Simulation summary

When a Ta interstitial in ordered Hf0.5Zr0.5O2 in P-1 (atomically ordered alloy) is calculated with r²SCAN, the Bader charge of the Ta atom in charge state 0 is 1.40 e and the Bader charge of the Ta atom in charge state -1 is 1.27 e.